PBE0-D3(BJ)/SMD//B3LYP-D4 with no outer waters and a literature proton hydration energy run on the aqueous equilibrium [Ge(C3H2O4)(OH)3(H2O)]⁻ ⇌ [Ge(C3H2O4)(OH)4]²⁻ + H⁺, ligand, in any protonation state: malonate (remark: the same calculation in ωB97M-V/SMD missed its lab check; the method's mean absolute error on like measurements is 4.1 log units) finished: acid ionization constant (pK_a) at 25 °C = 6.2
ωB97M-V//ωB97X-D3(BJ) run on gas-phase ion-pair formation e⁻ + TiCl4(PMe3) → TiCl4⁻ + PMe3⁺ + e⁻ (remark: not checked against measurements) finished: thermodynamic threshold (T = 0 K) = 5.51 eV